Computed values

* Ga2AlN3 in P3m1, +3% uniaxial strain along [11-20]: PW91 conduction-band effective mass 0.18 m₀
* MgNi2P in Pnma: DFT-PBEsol first-shell Ni bond distance (max.) 2.827 Å
* MoP in P-6m2, -1% biaxial strain in the (0001) plane: PBE+D2 density of electronic states g(E) within roughly 0.2 eV on either side of the Fermi level 0.378 states/eV per atom, mean Fermi velocity ⟨v_F⟩ 6.382 10⁵ m/s, total energy per atom referenced to zero strain 3.580 meV per atom, half-trace of the in-plane stress tensor (compression negative) -4.089 GPa
* BiMnO₃ in R3m: DFT (LDA) (remark: doubtful) density of electronic states g(E) within roughly 0.2 eV on either side of the Fermi level 0.130 states/eV per atom, degree of spin polarisation around E_F 98.79 %
* ZrC in Fm3̄m, on the lattice of TaC: PET-OMAD-S (machine-learned potential) (remark: without LO-TO splitting) highest Γ-point phonon frequency 567 cm-1
* ordered GaSbSe₀.₅S₀.₅Te₂ in Imm2: DFT-PBEsol V/N 26 Å³/atom
* ZnO in F-43m, -4.5% biaxial strain in the (110) plane, other dimensions held: DFT-PBEsol lowest optical-branch frequency at the BZ center (negative for an imaginary mode) 444.0 cm-1
* ordered Mg₀.₅Cd₀.₂₅Zn₀.₂₅Te in P3m1: BLYP+D3(BJ) lowest optical-branch frequency at the BZ center (negative for an imaginary mode) 27.28 cm-1
* ScPb₂TaO₆ in Amm2, +3.6% biaxial strain in the (010) plane: DFT-PBEsol calculated band gap 2.9 eV
* PtNi₃Al₄ in P4/mmm: DFT-PBEsol density of electronic states g(E) within roughly 0.2 eV on either side of the Fermi level 0.414 states/eV per atom
* ordered Ga₀.₅Al₀.₅P in P3m1, P3m1 order with 50% unlike pairs: RPBE energy relative to the P3m1 ordering with 38% unlike pairs 0.370 meV per atom
* La2CoGeO6 in P4/mmm: DFT-PBEsol enthalpy of formation -2.4 eV atom⁻¹